| Formula | Case | Functional | Remark | Result |
|---|---|---|---|---|
| bare Ru(0001) | Al atom (in CH3AlCl; bonded to C and Cl, and to 3 Ru of the surface) of reacted AlMeCl2 (split into CH3AlCl (on Ru) and Cl (on Ru)), coverage 0.99 per nm² | r²SCAN+rVV10 | other products may be lower | d(Al–C) 1.95 Å; d(Al–Cl) 2.31 Å; closest Al–Ru contact distance to the surface 2.54 Å; longest Al–Ru bond length to the surface 2.88 Å; vertical distance above the highest heavy atom of the adsorbate-free surface 2.1 Å |
| (0001)-oriented α-Al₂O₃ with its surface hydroxylated to 15.3 bridging OH per nm² | Al atom (in CH3Al; bonded to C, and to 3 O of the surface) of the adsorbed product of the step O-H* + O-AlMe2* → (O)2AlMe* + CH4 (earlier: AlMe3 monomer binds at O-H and loses Me as CH4), coverage 0.73 per nm² | r²SCAN+rVV10 | the product may have lower forms | d(Al–C) 1.94 Å; closest Al–O contact distance to the surface 1.75 Å; longest Al–O bond length to the surface 1.87 Å; vertical distance above the highest heavy atom of the adsorbate-free surface 1.1 Å |